Computed values

VFeP (F-43m)
functional: PBE
effective hole mass mh* along the direction of largest mass: 1.09 m_e
hole density-of-states effective mass: 4.46 m_e
splitting between the top two valence bands at the VBM: 0.00 eV
minimum splitting between the top two valence bands near the VBM: 0.00 eV
conduction-band complexity factor: 2.8

HgVO₃ (P1̄, triclinic)
functional: r2SCAN+rVV10
remark: or more
effective hole mass mh* along the direction of largest mass: 50 m_e